compound & space group & case & measured & method & remark & heat of formation [eV per atom] \\
\hline
In5PAs2Sb2 & R3m, no. 160 & - & - & PBEsol & - & -0.11 \\
hexagonal GST147 & P-3m1, no. 164 & - & formation enthalpy = -135.32 kJ/mol (layered tetradymite-like, 298 K, silver-saturated, extrapolated from 455-505 K, EMF of galvanic cells) & LDA & doubtful: it includes the strain energy of another functional's geometry & -0.09 \\
HfMo2N3 & Immm & - & - & r2SCAN+rVV10 & doubtful: it includes the strain energy of another functional's geometry & -0.92 \\
CaAuAs & P63/mmc, no. 194 & - & - & SevenNet-0 (machine-learned potential) & - & -0.88 \\
NaMgP & P63mc, no. 186 & - & - & BLYP & - & -0.66 \\
NiSi & P63/mmc & started as NiAs type & NiSi (Pnma): formation enthalpy = -89.6 kJ/mol (298 K) & PET-OMat-S (machine-learned potential) & - & -0.38 \\
Sc2GaAlO6 & Cm & - & - & SevenNet-0 (machine-learned potential) & - & -2.91 \\
ordered Hf0.5Zr0.5O2 & Pc, no. 7 & - & - & PBEsol & - & -3.61 \\
Sn4SSeTe2 & Pm, no. 6 & - & - & PET-OMAD-S (machine-learned potential) & - & -0.34 \\
BeSO4 & I-4 & - & formation enthalpy = -288.05 kcal/mol (α, 298 K) & rSCAN & doubtful: it includes the strain energy of another functional's geometry & -1.97 \\
rutile tungsten(IV) oxide & P42/mnm, no. 136 & - & WO2 (monoclinic, P21/c): formation enthalpy = -589.5 kJ/mol (298 K) & SCAN & doubtful: it includes the strain energy of another functional's geometry & -1.97 \\
Be4CuZn & F-43m, no. 216 & - & - & PBE & - & -0.07 \\
2H-Si0.5Ge0.5 & - & - & - & WC & - & 0.03 \\
SiGe5Sb8 & Pm & - & - & PBE & - & 0.27 \\
Ga3NPAs & Imm2 & - & - & PET-MAD-S 1.6 (machine-learned potential) & - & -0.30 \\
Ba6GaN5 & P63/mcm, no. 193 & - & - & PBE & - & -0.43 \\
ordered MoSe1.5Te0.5 & Pmn21, no. 31 & - & - & LDA & doubtful: it includes the strain energy of another functional's geometry & -0.56 \\
Na2Mn3VO8 & R-3m, no. 166 & - & - & WC & doubtful: it includes the strain energy of another functional's geometry & -1.97 \\
Li6FePb2 & P-62m, no. 189 & - & - & MACE-MPA-0 (machine-learned potential) & - & 0.02 \\
TiMo2TaS8 & Pmm2, no. 25 & - & - & rVV10 & - & -1.06 \\
GaB2Sb3 & P3m1, no. 156 & - & - & PET-OMat-S (machine-learned potential) & - & 0.36 \\
BaSrZr2O6 & Pmm2, no. 25 & - & - & PBE & - & -3.29 \\
ordered Mg0.5Hg0.5Br2 & P-4m2, no. 115 & - & - & LDA+SOC & doubtful: it includes the strain energy of another functional's geometry & -1.17 \\
TiSi3O8 & P3m1, no. 156 & - & - & r2SCAN & - & -3.06 \\